DFT results

According to HSE06 ΔSCF on r2SCAN+rVV10 geometries, a C atom (in a molecule with no bond to the surface; bonded to 3 H and N; one of 6 alike) of intact adsorbed ZrCp(NMe2)3 on am-SiO2 with a surface OH concentration of 4.1 per nm² (coverage 0.69 per nm²) (remark: its lab check passed, but had no case like this; one small patch, and a learned potential made the glass; the surface is metastable, as it has a lower form; at best metastable, as a reacted form is lower) has a core-level C 1s binding energy (from the vacuum level of the adsorbate-free surface, calibrated to one measured line) of 291.34 eV.